Crystal  Functional  Remark  Migration energy of the Zn–vacancy pair on Mo sites along [1-20] [eV]  Zn interstitial/interstitialcy migration energy, [001] direction [eV]  Zn interstitial/interstitialcy migration energy, [1-20] direction [eV]
Zn diffusion along the Σ = 5 symmetrical [001] tilt boundary on the (210) plane in body-centred cubic Mo  DFT (r2SCAN)  this method missed its lab check; may depend on the cell's width  2.78  1.26  2.38